First-principles data

Within HSE06 on r2SCAN+rVV10 geometries, a slab model of the orthorhombic Pca21 ZrO$_{2}$ (010) surface (free-standing, 6 cation layers) (polar c axis, 2×1 supercell, clean surfaces) (remark: not checked against measurements) is found to have a surface energy per unit area (mean of both faces) of 1.55 J m⁻², an E − E(bulk monoclinic P21/c) of 495.0 meV per cation, a total energy of the corresponding bulk phase relative to the bulk m-phase (P21/c) of 62.7 meV per cation and an abs(E$_{vac}$(top face) − E$_{vac}$(bottom face)) of 0.00 eV.
An O atom (bonded to 2 In and 1 Ga; 2.56 Å from the defect) at an O vacancy holding two H (charge +2; as one H on metal and a hydroxyl; the missing O was bonded to 1 In and 2 Ga; nearest metals Ga at 2.0 Å, In at 2.0 Å, Ga at 2.5 Å, Zn at 3.5 Å and Ga at 3.5 Å) in amorphous oxide with a metal composition of In:Ga:Zn = 2:3:1 was studied in LAK on r2SCAN geometries (remark: such values missed their lab check; a learned potential made the glass), where its ¹⁷O quadrupole coupling C_Q (eQV_zz/h) equals 4.29 MHz.
Within transition-state theory on rev-vdW-DF2//r2SCAN+rVV10, the reaction O-[C4H12NSi]* + RuCp2 → O-Ru(C5H5)* + [C4H12NSi]C5H5 (RuCp2 = bis(cyclopentadienyl)ruthenium) at a full inhibitor layer of bis(dimethylamino)dimethylsilane (bound by SiMe2(NMe2)2 + H* → SiC4H12N* + C2H7N; 2.1 per nm²), less one molecule per cell, on amorphous SiO$_{2}$ surface with an OH density of 4.1 nm⁻² (surface cell area 1.45 nm², p = 10 Pa) (remark: not checked against measurements; a higher saddle may lie on the way; from a constrained structure, not a true saddle; one patch of a glass that a learned potential made; the reference layer relaxed to a lower form; the slab has a lower form; with estimated vibrations) is found to have a common logarithm of the net per-site reaction rate in s⁻¹ at 150 °C, competition from other reactions ignored of -36.9, a common logarithm of the net per-site reaction rate in s⁻¹ at 250 °C, competition from other reactions ignored of -30.0 and a common logarithm of the net per-site reaction rate in s⁻¹ at 350 °C, competition from other reactions ignored of -25.3.
Within r2SCAN+rVV10, W(110) with Ru in a quarter of its top layer (remark: the added element's arrangement is assumed) is found to have a first moment of the d-projected DOS of top-layer Ru, relative to the Fermi level of -1.54 eV and a first moment of the d-projected DOS of top-layer W, relative to the Fermi level of -0.11 eV.